DFT results

According to r2SCAN+D4, beta-TaON (space group P2₁/c) has a ρ_calc of 11.00 g/cm³ and an energy above the lowest-energy combination of other phases of -70 meV atom⁻¹.
According to r²SCAN, Na₂CN₂ (space group C2/m) has a ρ_calc of 2.24 g/cm³, an energy above the lowest-energy combination of other phases of -161 meV atom⁻¹ and a crystal binding energy relative to isolated atoms of 4.45 eV atom⁻¹.
At the r²SCAN level, SrCaTi₂Ge₂O₁₀ (space group P2₁) shows a ρ_calc of 4.41 g/cm³, an energy above the lowest-energy combination of other phases of 0 meV atom⁻¹ and a crystal binding energy relative to isolated atoms of 5.95 eV atom⁻¹.
At the r2SCAN+rVV10 level, BaAuIn₂Sn (space group I4mm) shows a ρ_calc of 8.23 g/cm³, an energy above the lowest-energy combination of other phases of -26 meV atom⁻¹, a crystal binding energy relative to isolated atoms of 3.60 eV atom⁻¹ and a total density of states (TDOS) at EF of 0.33 per eV per atom.
According to r2SCAN+rVV10, GeNb2O6 (space group Cc) has a ρ_calc of 5.20 g/cm³, an energy above the lowest-energy combination of other phases of 21 meV atom⁻¹ and a crystal binding energy relative to isolated atoms of 6.43 eV atom⁻¹.
According to r²SCAN, BiTa3O9 (space group P21/m) has a ρ_calc of 8.87 g/cm³, an energy above the lowest-energy combination of other phases of 11 meV atom⁻¹ and a crystal binding energy relative to isolated atoms of 6.76 eV atom⁻¹.
According to r²SCAN, SmAg₂Zn₃ (space group P6/mmm) has a ρ_calc of 8.52 g/cm³, an energy above the lowest-energy combination of other phases of 1 meV atom⁻¹ and a total density of states (TDOS) at EF of 0.45 per eV per atom.
At the r2SCAN+rVV10 level, ZnSnAsP (space group Cc) shows a ρ_calc of 5.10 g/cm³, an energy above the lowest-energy combination of other phases of 2 meV atom⁻¹ and a crystal binding energy relative to isolated atoms of 3.19 eV atom⁻¹.